Computed values

[PBEsol] Pd4Au4Ag, (100) film, about 8 Å thick (on the ordered crystal's own axes), with Ni for the outermost Au: mean NN distance = 2.547 Å, thickness t measured between outermost atomic centres = 6.671 Å, minimum distance d_min from a substitution site to any atom in the rest of the slab = 2.486 Å
[MACE-MPA-0 (machine-learned potential)] ZnNiCoGe (space group F-43m): wavenumber of the lowest-lying optical phonon at the Brillouin zone centre (negative if imaginary) = 152.0 cm^-1
[BEEF-vdW] Os2B3 (space group P6_3/mmc): density of electronic states g(E) within roughly 0.2 eV on either side of the Fermi level = 0.163 states/eV per atom
[PBEsol+SOC] Co3Yb (space group R-3m) (remark: 4f moments left out): density of electronic states g(E) within roughly 0.4 eV on either side of the Fermi level = 1.266 states/eV per atom, maximum local spin moment = 1.568 μB, highest atom-resolved orbital moment m_L in absolute value = 0.135 μB
[r2SCAN+SOC] AgLuTe2 (space group P-42_1m), (100)-oriented surface, d_slab = 3.4 Å: ionization energy = 5.15 eV
[PBEsol] Zr5Te4 (space group I4/m), Re_Zr defect (12-fold site), site fraction 1/15: density of electronic states g(E) within roughly 0.4 eV on either side of the Fermi level = 0.582 states/eV per atom
[r²SCAN] BaMg2As2 (space group I4/mmm), neutral As vacancy, 45-atom cell: average outward movement of the atoms coordinating the defect site = 0.005 Å, maximum host-atom displacement Δr_max = 0.160 Å
[BLYP] ZrHf2O (space group C2): density of electronic states g(E) within roughly 0.4 eV on either side of the Fermi level = 0.630 states/eV per atom
[PBEsol] CuMgKS2 (space group P2/c), Va_Cu (q = 0) defect, 40-site supercell, all Δμ = 0 relative to the elemental phases (remark: doubtful: it relaxed to a cell whose proportions differ from the given one's by over 8%): formation energy E_f = 1.32 eV
[HSE06] NiHf6Se2 (space group P31m), Ni_i (q = 0) defect, 27-site supercell, all Δμ = 0 relative to the elemental phases (remark: doubtful: it includes the strain energy of another functional's geometry): formation energy E_f = 1.12 eV
[HSE06] montebrasite (LiHAlPO5), Pb_Al defect (site 1 of 2), site fraction 1/4: energy of substitution = 7.91 eV
[HSE06] Pd2Mo (space group R-3m), (0001)-oriented surface, d_slab = 6.7 Å: theoretical E_gap = 0.00 eV
[PBEsol+DMFT] GaCuRhTa (space group F-43m): largest local d moment surviving at long times in the paramagnet = 0.000 μB, largest equal-time local magnetic moment of any d shell = 1.223 μB
[MACE-MPA-0 (machine-learned potential)] TiS (space group P63/mmc): heat of formation = -1.45 eV per atom [measured: formation enthalpy = -63.4 kcal/mol (298 K)]
[r²SCAN] AgAu5Sb (space group P4/mmm), Au_Ag (q = 0) defect, 28-site supercell, all Δμ = 0 relative to the elemental phases: formation energy E_f = 0.18 eV
[r2SCAN+SOC] Ti3GaC (space group Pm-3m), neutral Ga interstitial, 40-atom cell: density of electronic states g(E) within roughly 0.4 eV on either side of the Fermi level = 0.700 states/eV per atom
[r²SCAN] Ca6PdSb2 (space group P-62m), As substituting for Sb, 1 in 6: density of electronic states g(E) within roughly 0.4 eV on either side of the Fermi level = 0.542 states/eV per atom
[LDA] La2Se3 (space group R-3c), (0001)-oriented surface, d_slab = 13.0 Å: electron affinity = 4.77 eV
[r²SCAN] GaAcF6 (space group R-3m): theoretical largest spacing between adjacent energy levels near the Fermi level = 7.172 eV, theoretical HOMO-LUMO gap = 7.172 eV
[HISS] Sn3Pd2RhYLa2 (space group Amm2), (010)-oriented surface, d_slab = 6.5 Å (remark: doubtful: it includes the strain energy of another functional's geometry): surface energy γ = 1.17 J/m^2
[vdW-DF3-opt2] Pt3CaB (space group P-6m2), C_B defect, site fraction 1/6: density of electronic states g(E) within roughly 0.4 eV on either side of the Fermi level = 0.258 states/eV per atom
[r2SCAN+D3(BJ)-ATM] GaZnTiZr (space group I-4m2), (100)-oriented surface, d_slab = 4.1 Å: density of electronic states g(E) within roughly 0.2 eV on either side of the Fermi level = 1.853 states/eV per atom
[r²SCAN] PtSnS4 (space group P3m1), P_S defect (site 2 of 4), site fraction 1/16: net spin magnetic moment per cell = 0.938 μB, maximum local spin moment = 0.187 μB
[r²SCAN] AlHf4C2Te (space group P-6m2), (11-20)-oriented surface, d_slab = 5.0 Å: WF = 3.76 eV
[r²SCAN] NiB2O4 (space group C2/c), Br_O defect (site 1 of 2), Br doping level: 3.12% (remark: not the ground state): net spin magnetic moment per cell = 15 μB, maximum local spin moment = 1.706 μB
[PBEsol] Au3Ba4 (space group C2/m): density of electronic states g(E) within roughly 0.4 eV on either side of the Fermi level = 0.664 states/eV per atom, arithmetic mean of the Voigt and Reuss shear moduli = 8.64 GPa, Young's modulus E in the Hill approximation = 22.86 GPa, Poisson's ratio (Voigt–Reuss–Hill average) = 0.323, v_L (polycrystal) = 2.204 km s⁻¹, transverse wave speed c_T in a polycrystalline solid = 1.127 km s⁻¹
[LDA] Al5InPAs5 (space group P3m1), Va_In (q = 0) defect, supercell of 48 atoms: net spin magnetic moment per cell = 0.916 μB, maximum local spin moment = 0.199 μB
[r2SCAN+SOC] LiYPo2 (space group R-3m) (remark: doubtful: it includes the strain energy of another functional's geometry): heat of formation = -1.15 eV per atom
[HSE06] Al2Cu2Ni, (0001) film, approximately 10 Å thick, indexed in the ordered unit cell, with In on the outermost Al sites: theoretical E_gap = 0.00 eV
[HSE06+D3(BJ)] 1T-PtS2, Ru_Pt defect, site fraction 1/9 (remark: doubtful): theoretical largest spacing between adjacent energy levels near the Fermi level = 0.757 eV, net spin magnetic moment per cell = 0.500 μB, maximum local spin moment = 0.162 μB [measured: undoped PtS2 (P-3m1): band gap = 0.95 eV]
[HSE06] In2GaAsSb2 (space group I-4m2), neutral Ga-on-Sb antisite, 30-atom cell: theoretical HOMO-LUMO gap = 0.000 eV
[HSE06] AuLa, (001) film, ≈9 Å thick, Au → Si substitution at the outermost Au sites: theoretical E_gap = 0.00 eV